Task: estimate the r²SCAN result for AuInS2 (P63/mmc).
Answer: maximum directional lattice thermal conductivity at 300 K from the Boltzmann transport equation with r2SCAN 13.09 W m-1 K-1